crystal	symmetry	system	functional	remark	result
SnTiWTe6	Cm	-	revPBE	-	computed band gap 0.0 eV
HfZrS4	-	sheet, +3% biaxial strain in its plane	PBEsol	-	electron affinity 5.2 eV
NbAl2	Fm-3m	-	revTPSS	-	density of states within about 0.2 eV of the Fermi level 1.078 states/eV per atom
Ba2SrTi3O9	P4mm	-2.4% biaxial strain in the (001) plane, other dimensions held	PBE	-	electron effective mass 0.60 electron masses
Na4TeO5	No. 2	(001) in-plane biaxial strain of +3.6%, no out-of-plane cell relaxation	PBEsol	-	energy relative to the unstrained cell 11.88 meV/atom; mean in-plane stress, positive in tension 4.140 GPa
Ta3VSe10	No. 25	-	PBE	-	formation energy -0.3 eV per atom
cubic BaCl2	No. 225	-1.5% [001] uniaxial strain	HSE06@PBE	-	computed smallest direct gap 6.838 eV
zinc-blende GeC	-	(110) in-plane biaxial strain of -2.25%, no out-of-plane cell relaxation	GW (G0W0 from PBEsol)	-	computed smallest direct gap 4.756 eV
LaYO3	No. 156	-	PBEsol	doubtful	hole mass (harmonic mean over directions) 1.121 m_e
Ru3IrO8	No. 12	(001) in-plane biaxial strain of +1.5%, no out-of-plane cell relaxation	revTPSS	-	density of states within about 0.4 eV of the Fermi level 0.522 states/eV per atom
CoPtNi6Si8	No. 6	-	r2SCAN	doubtful: it includes the strain energy of another functional's geometry	formation energy -0.5 eV per atom
TiSSe	-	sheet	PBEsol	-	density of states within about 0.2 eV of the Fermi level 0.211 states/eV per atom
Ag3Bi	P-6m2	-	PBE	doubtful: it includes the strain energy of another functional's geometry	energy relative to the Pm-3m structure 96.95 meV/atom
ZnFeGa4O8	No. 216	at 9 GPa	revTPSS	doubtful	density of states within about 0.4 eV of the Fermi level 0.199 states/eV per atom; spin polarisation near the Fermi level -95.79 %
SnSSe	No. 156	-	PBE+D3(BJ)	-	shear modulus (Hill average) 21.56 GPa; Young's modulus (Hill average) 53.40 GPa; elastic constant C11 112.6 GPa; elastic constant C12 30.67 GPa; elastic constant C13 13.64 GPa
BiOBr	No. 62	under biaxial strain of +2.25% in the (001) plane	r2SCAN	-	longest distance from Bi to its first shell of neighbours 2.276 Å; strain normal to the (001) plane -1.208 %